formula  system  functional  remark  chemisorption or physisorption energy (negative if bound) [eV]  ΔΔE_ads vs. clean surface (positive = weaker binding) [eV]
RuF5 adsorbed on Ru(0001) with an Zn precoverage of 15.7 nm⁻²  slab cell with a surface area of 1.02 nm²  rev-vdW-DF2  this method missed its lab check on clean surfaces; an adsorbed state may be short-lived; it may split as it lands  -2.86  1.57